First-principles data

Q: What does r2SCAN + Landauer transport give for H at the (11-21)[1-100] symmetric tilt grain boundary in hcp Ru (interstitial, 2.39 solute atoms per nm²) (remark: this method missed its lab check on pure metals' clean boundaries; the solute hardly binds there; the solute's site lies off the boundary plane)?
A: The segregation-induced change in GB specific resistance is 0.026 fΩ m², the area-normalized resistance is 0.422 fΩ m², the mean electron reflection probability is 39.8 % and the G/A (Landauer) is 0.9442 ×10¹⁵ S/m².